Computed values

ReO3-type ScF3, point defect Ti_Sc; r2SCAN with HSE06 band edges; unpaired electrons (charge +1) 0.00; unpaired electrons (charge 0) 1; unpaired electrons (charge -1) 2
zincblende ZnTe, interstitial Cl diffusion, 1+ charge state; HSE06 (remark: The final single points moved r2SCAN's barrier by -0.15 eV, so it depends on the k-points, or on which electronic state a run finds; this method missed its lab check); migration barrier (in all three dimensions) 0.56 eV
Ir3Mo2B5 (space group Imm2, #44), (011) surface, B-terminated, with Ir, B and B beneath and, on the other side, Mo-terminated, with B, Ir, B, Mo and Ir beneath; r2SCAN; mean surface energy 3.16 J/m²; mean tensile surface stress averaged over directions 1.0 N/m
HfAgKTe2Se (space group P2_1/m, #11); r2SCAN+rVV10; energy above hull 0.0 meV/atom; cohesive energy 4.13 eV/atom; density 6.46 g/cm³; formation energy with spin-orbit coupling -1.040 eV/atom
YPd0.476Ni0.524Al (space group P-62m), random alloy; r2SCAN; volume 18.9 Å³ per atom
Ta2Sb2S7 (space group Imm2, #44), point defect H_i; r2SCAN+rVV10 with HSE06 band edges (remark: further charges may be stable); transition level above valence band (+1/-1) 0.57 eV; transition level below conduction band (+1/-1) 0.08 eV
YbMn4Al8 (space group I4/mmm), (110) surface, ending in 2 Mn over 2 Al and, on the other side, ending in 2 Al over 2 Al and YbMn2; r2SCAN; mean surface energy 1.73 J/m²; mean tensile surface stress averaged over directions 0.7 N/m
wurtzite GaN (space group P6_3mc, #186), Cd_Ga–V_N; r2SCAN; binding energy (positive if they attract) (Cd_Ga(0) + v_N(+2) → Cd_Ga–v_N(+2)) 1.81 eV; binding energy (positive if they attract) (Cd_Ga(-1) + v_N(+1) → Cd_Ga–v_N(0)) 1.82 eV
TaRu3 (space group P-6m2), dilute Si solute; r2SCAN (remark: it replaces Ta; with a chemical potential of -1.07 eV for the replaced atom); heat of solution from its element -2.40 eV
V2Ni2BaO8 (space group R-3, #148), (01-15) surface, O-terminated, with 2 O beneath; r2SCAN+U; surface energy 0.85 J/m²
bismuthinite (Bi2S3) (space group Pnma), F on S's site, site 4c at 0.21 0.25 0.31, in the growth that favours it most; r2SCAN+rVV10 with HSE06 band edges (remark: further charges may be stable); formation energy with Fermi level in mid gap 0.00 eV
In2BiS4 (space group P4/nnc, #126); r2SCAN+rVV10; volume 27.0 Å³ per atom
O2PdF5 (space group P1, #1), (01-1) surface, terminated by 2 O (out of O2Pd), with F and F beneath and, on the other side, F-terminated, with F, Pd (out of O2Pd) and F beneath; r2SCAN+rVV10 (remark: The work function lies outside the usual range, so it may be wrong); mean surface energy 0.34 J/m²; mean tensile surface stress averaged over directions -0.2 N/m
FeK2P2O7 (space group P-42_1m, #113), (101) surface, terminated by a half layer of O, with K, a half layer of O and PO beneath; r2SCAN+U; moment within spheres of topmost atoms (Fe) 3.32 μB
Ga2SiSe (space group I-42d, #122), point defect V_Se; HSE06 (remark: further charges may be stable); transition level above valence band (+2/0) 0.63 eV; transition level below conduction band (+2/0) 1.12 eV; transition level above valence band (0/-2) 1.23 eV; transition level below conduction band (0/-2) 0.52 eV
TcSbO2F8 (space group P2_1/c, #14), (001) surface, terminated by a half layer of F, with a half layer of F, O, F and TcF2 beneath; r2SCAN+rVV10; outer atoms move out from slab middle (F) -0.04 Å
alpha-Al2O3, N_O–Si_Al; HSE06; metastable transition level above valence band (0/-1) 7.76 eV; metastable transition level below conduction band (0/-1) 0.35 eV; metastable transition level above valence band (-1/-2) 6.81 eV; metastable transition level below conduction band (-1/-2) 1.30 eV
wolframite-type ScNbO4 (space group P2/c); r2SCAN; volume 11.6 Å³ per atom
Zn4TeSe3 (space group P-43m), Te on Zn's site; HSE06; emission width at 300 K (electron capture at charge +1) 0.38 eV
V3TiTe8 (space group R-3m, #166); r2SCAN+rVV10; layer net moment 4.19 μB per formula unit; layer thickness between outermost nuclei 3.46 Å; layer strain when freed 0.0 %; layer spacing in the crystal 6.94 Å; shortest contact between layers 4.07 Å
hexagonal La2O3 (space group P-3m1, #164), Ge_La–Zr_La; HSE06 (remark: Ge_La–Zr_La(0) has rearranged away from the named sites; the host may rearrange around Ge_La–Zr_La(0)); metastable transition level above valence band (+1/0) 2.59 eV; metastable transition level below conduction band (+1/0) 2.72 eV; metastable transition level above valence band (0/-1) 4.48 eV; metastable transition level below conduction band (0/-1) 0.83 eV
AuSnF6 (space group P-1), (010) surface, ending in F over F and F, from the bulk band edges; HSE06; ionization potential 9.52 eV
tetragonal rutile SnO2, F_O–V_Sn; HSE06 (remark: F_O–v_Sn(+2) can rearrange into a lower defect; the host may rearrange around F_O–v_Sn(+2); a lower state of F_O–v_Sn(+2) may be missing; F_O–v_Sn can rearrange into a lower defect; v_Sn(0) can rearrange into a lower defect; the host may rearrange around v_Sn(0); v_Sn can rearrange into a lower defect); binding energy (positive if they attract) (F_O(+1) + v_Sn(0) + h⁺ → F_O–v_Sn(+2)) 2.46 eV
Li2GeO3 (space group Cmc21), Ge on Li's site; HSE06; transition level above valence band (+3/+1) 2.43 eV; transition level below conduction band (+3/+1) 3.24 eV
BaTeO4 (space group P2_1/c, #14), (10-2) surface, BaO-terminated, with O beneath; r2SCAN; calculated gap at face 3.10 eV
wurtzite BeO (space group P6_3mc, #186), Li_Be–V_Be; r2SCAN (remark: Li_Be–v_Be can rearrange into a lower defect); lowest energy found relative to the nearest pair (charge -3, 3.8 Å apart) -0.22 eV
scheelite-type WBaO4, electron trapped by its own lattice distortion; r2SCAN; trapping energy 1.01 eV; level below conduction band 2.50 eV; distortion energy 1.49 eV; hopping barrier 0.51 eV
AcMgPbI (space group R-3m); HSE06; calculated layer band gap 1.08 eV
SiO2, P migration by the interstitial mechanism, α-quartz, charge -1; RPA+ on HSE06's orbitals (remark: this method missed its lab check); migration barrier (along [0 0 1]) 1.38 eV
Sr6Te3SeS2 (space group C2/m), (10-1) surface, ending in Sr6Te3SeS2 over Sr6Te3SeS2, from the bulk band edges; HSE06; electron affinity 2.21 eV
cubic Laves phase LaAl2 (space group Fd-3m), dilute Mn solute; r2SCAN (remark: it replaces Al); heat of solution at saturation 0.01 eV; change of volume -0.6 Å³ per solute atom; solute moment 4.0 μB
Fe6Ta7 (space group R-3m, #166), (10-11) surface, terminated by a half layer of Ta, with Ta and Fe beneath; r2SCAN; work function 4.05 eV